Computed values

- Sr6In2N (space group Fm-3m, no. 225): DFT (r2SCAN) calculated band gap 0.00 eV
- Si2(CN2)N2 (space group Aea2, no. 41): r2SCAN+rVV10 calculated band gap 4.92 eV